DFT results

transition-state theory on HSE06-D3(BJ)//r2SCAN+rVV10 gives the reaction O-H* + HfCp(NMe2)3 → O-Hf(C5H5)(NMe2)2* + HNMe2 (HfCp(NMe2)3 = (cyclopentadienyl)tris(dimethylamido)hafnium) at a full inhibitor layer of 1-octanethiol (bound by OctSH + OH* → C8H17S* + H2O; 4.2 per nm²), less one molecule per cell, on amorphous HfO2 with 6.7×10¹⁴ OH/cm² (1.19 nm² cell, gas at 10 Pa) (remark: not checked against measurements; a spectator ligand has slipped on or left its metal; a surface atom is drawn up, over an unknown barrier; from a constrained structure, not a true saddle; one patch of a glass that a learned potential made; the separated products may be too high; the top may be a constrained point on the way into the layer; with estimated vibrations) a log10(r_net / s⁻¹) per site at 150 °C, competing reactions neglected of -24.6, a log10(r_net / s⁻¹) per site at 250 °C, competing reactions neglected of -21.3 and a log10(r_net / s⁻¹) per site at 350 °C, competing reactions neglected of -19.0.